Simulation summary

We ran r²SCAN ΔSCF on r²SCAN+rVV10 geometries on a surface Ru atom (bonded to H, 6 Al and 4 Ru, and to Si of the adsorbate; 0.2 Å above the adsorbate-free surface's top heavy atom) beside reacted SiH(NMe2)3 (split into C6H18N3Si (on Ru) and H (on Ru)) on bare RuAl (110) substrate (adsorbate coverage of 1.00 per nm²) (remark: its lab check passed, but had no case like this; other products may be lower) and found that its Ru 3d5/2 relative binding energy (substrate line set to zero) is 0.30 eV, its initial-state contribution to the Ru 3d5/2 core-level shift relative to the substrate peak is 0.24 eV and its final-state component of the Ru 3d5/2 CLS (referenced to the substrate line) is 0.06 eV.